SiNb₂N₃ (P-3m1, No. 164), (0001) in-plane biaxial strain of -1.2% by PBE -> εzz (z normal to the (0001) plane) 0.611 %
titanium(IV) oxide (TiO₂) (P3₁21, No. 152), (0001) in-plane biaxial strain of -2% by PBEsol -> εzz (z normal to the (0001) plane) -1.605 %
ordered Ta₀.₇₅Nb₀.₂₅Co₂ (R3m, No. 160), (0001) in-plane biaxial strain of -1.5% by PBE -> εzz (z normal to the (0001) plane) 1.126 %
Zn₆CdSe₃Te₄ (R3m, No. 160), (0001) in-plane biaxial strain of +2% by r2SCAN -> εzz (z normal to the (0001) plane) -1.195 %
Sb₂SSeTe (R3m, No. 160), (0001) in-plane biaxial strain of -1.5% by PBE+D3(BJ) -> εzz (z normal to the (0001) plane) 1.614 %
Hf3Ti2Ga3 (P63/mcm), +2.4% biaxial strain in the (0001) plane by r2SCAN -> εzz (z normal to the (0001) plane) -1.183 %
NbP (P-6m2), -0.75% biaxial strain in the (0001) plane by PBEsol -> εzz (z normal to the (0001) plane) 0.561 %
Ru₂ZrBa₃O₉ (P6₃/mmc, No. 194), (0001) in-plane biaxial strain of -2.4% by PBEsol -> εzz (z normal to the (0001) plane) 1.763 %
Sc4AlN5 (R-3m), +2.4% biaxial strain in the (0001) plane by PBEsol -> εzz (z normal to the (0001) plane) -1.004 %
Cr₂BiYO₆ (R3, No. 146), (0001) in-plane biaxial strain of +1.2% by PBE -> εzz (z normal to the (0001) plane) -1.557 %
Cd₂PI (P3m1, No. 156), (0001) in-plane biaxial strain of -1.6% by rev-vdW-DF2 -> εzz (z normal to the (0001) plane) 0.856 %
ordered Mg₀.₅Cd₀.₅Te (P3m1, No. 156), (0001) in-plane biaxial strain of -1.5% by PBEsol -> εzz (z normal to the (0001) plane) 1.281 %